Calculated properties

Formula; Space group; Method; ΔH_f [eV/atom]
Ti2Nb7S; Amm2; DFT-r2SCAN; -0.30